transition-state theory on r²SCAN+rVV10 run on GeO₂ in non-crystalline form, one He atom, at one cell's bottleneck, in a ring of 8 Ge and 8 O atoms, centred 1.98 Å from the nearest atom of the undisturbed glass, closest contact He to O 2.28 Å (remark: not checked against measurements; a learned potential made the glass; uncertain by an order of magnitude or more; a real film may be far more permeable) finished: base-10 logarithm of the gas permeability of that cell in mol/(m·s·Pa) at 25 °C in the dilute limit = -20.5, base-10 logarithm of the gas permeability of that cell in mol/(m·s·Pa) at 200 °C in the dilute limit = -17.6, base-10 logarithm of the gas permeability of that cell in mol/(m·s·Pa) at 400 °C in the dilute limit = -16.2
transition-state theory on r²SCAN+rVV10 run on amorphous Ta2O5, one triplet O2 molecule (remark: not checked against measurements; a learned potential made the glass; the search can miss sites where the gas takes an electron or reacts; uncertain by an order of magnitude or more; a real film may be far more permeable; in some cells the barrier is only a lower bound for its path, or one of the path's saddles is unconfirmed, so the barrier may be too low, or a lower path may be missing, or the gas only turns or shifts at the saddle, or the top is approximate, as no saddle converged) finished: log10 permeability in mol/(m s Pa) at 25 °C (dilute-gas limit, median of 5 cells) = -50.4, log10 permeability in mol/(m s Pa) at 200 °C (dilute-gas limit, median of 5 cells) = -37.6, log10 permeability in mol/(m s Pa) at 400 °C (dilute-gas limit, median of 5 cells) = -31.0